crystal; symmetry; method; d_avg (In site to first-shell neighbours) [angstrom]
TiIn3N4; Pm; r2SCAN; 2.189